Computed values

compound & space group & case & functional & remark & result \\
\hline
Fe$_4$Al$_3$B$_2$ & P4/mmm & Si$_\text{Al}$ (next to 2 Al, 4 B and 8 Fe), 1 out of 12 & GGA-PBEsol & - & near-Fermi-level density of states (DOS, window half-width ≈ 0.4 eV) 0.497 states/eV per atom \\
Zr2Ni2Sb & P4/mbm & (101) surface, 9.6 Å film & HSE & - & computed band gap E$_g$ 0.0 eV \\
CaRhSb2 & R3m & - & GGA-PBEsol & - & lattice constant a 4.252 Å; lattice parameter c 18.39 Å \\
TiW4Si10 & I4/mmm & Al substituting for Si (site 5 of 5), 5% Al & r²SCAN & - & lattice constant a 3.203 Å; lattice parameter c 39.79 Å; doped-site bond distance d$_{avg}$, averaged over the 10 nearest neighbours 2.686 Å; relative change in volume per atom 0.751 % \\
GaGeS$_3$ & P-31m & - & HSE06+D3 & - & volume 21 Å^3/atom \\
Y3Ge2Si2 & C2/m & - & r2SCAN+SOC & - & near-Fermi-level density of states (DOS, window half-width ≈ 0.2 eV) 0.418 states/eV per atom \\
Pd$_5$CdP & P4/mmm & V$_\text{Cd}$[0], 28-site supercell, all Δμ = 0 relative to the elemental phases & r²SCAN & - & formation energy 2.8 eV \\
Y2ScIn2 & P4/mbm & (100) surface, 7.8 Å film & r2SCAN+D3(BJ) & - & work function φ 3.4 eV \\
PtSbSe (010) surface & Pmn2$_1$ & 15.5 Å thick film & GGA-PBEsol & - & work function φ 4.4 eV \\
tetragonal SrHfO3 & I4/mcm & Ir substituting for Sr, 1 in 6 & r²SCAN & - & net spin magnetic moment per cell 3.001 Bohr magnetons; maximum local spin moment 2.430 Bohr magnetons \\
HfZrAl & P6$_3$/mmc & - & HSE & - & computed band gap E$_g$ 0.0 eV \\
ZrWO4 & I41/amd & (110) surface, 7.0 Å film & HSE & doubtful: it includes the strain energy of another functional's geometry & surface energy σ 1.1 J/m^2 \\
PtCoCu$_2$ & I-4m2 & - & EAM (force field) & - & volume 12 Å^3/atom \\
Ca$_3$Cu$_4$Si$_2$ & C2/m & - & HSE & doubtful: it includes the strain energy of another functional's geometry & formation energy -0.3 eV/atom \\
Cr3Ta2NbC6 & P3m1 & Si substituting for C (site 5 of 6), 1 in 24 & HSE & - & net spin magnetic moment per cell 22.76 Bohr magnetons; maximum local spin moment 2.322 Bohr magnetons \\
Mg$_3$YCu$_3$ (0001) surface & P6$_3$/m & 4.4 Å thick film & SOGGA & - & work function φ 4.0 eV \\